At the B3LYP level, CsYCdSe$_{3}$ (space group Cmcm) shows an enthalpy of formation of -1.6 eV atom⁻¹. According to DFT-r2SCAN, Magnéli phase Ti$_{4}$O$_{7}$ has an enthalpy of formation of -3.3 eV atom⁻¹. As measured, it has a formation enthalpy of -3404.5 kJ/mol (single crystal, 298.15 K, 3rd law equilibria). According to optB86b-vdW, tetragonal CsAuI$_{3}$ perovskite (space group I4/mmm) has an enthalpy of formation of -0.7 eV atom⁻¹. According to PBE+D3, (NH$_{4}$)$_{6}$Sb$_{4}$(SO$_{4}$)$_{3}$F$_{12}$ (space group P3) has an enthalpy of formation of -1.3 eV atom⁻¹. At the revTPSS level, beta-MgMoO$_{4}$ shows an enthalpy of formation of -2.3 eV atom⁻¹. In experiments on it, the formation enthalpy is -2.384 eV/atom (298 K). According to optB88-vdW, CsErZnTe$_{3}$ (space group Cmcm) has an enthalpy of formation of -1.1 eV atom⁻¹. According to rev-vdW-DF2, Cr$_{2}$(SO$_{4}$)$_{3}$ (space group R$\bar{3}$) has an enthalpy of formation of -1.6 eV atom⁻¹. Experiment gives it a formation enthalpy of -695.7 kcal/mol (298 K). At the vdW-DF3-opt2 level, A15 Ti$_{3}$Au shows an enthalpy of formation of -0.4 eV atom⁻¹.